Computed values

According to r2SCAN, ZrNbSn (001) (No. 139) (remark: on (001), next to Zr) has a dissociative chemisorption energy of CH4 with fragments on neighbouring sites at the r²SCAN level of 0.66 eV. At the r2SCAN level, MgZr3N4 (100) (No. 139) (remark: on (100), C next to Zr, H to N) shows a dissociative chemisorption energy of CH4 with fragments on neighbouring sites at the r²SCAN level of 0.70 eV.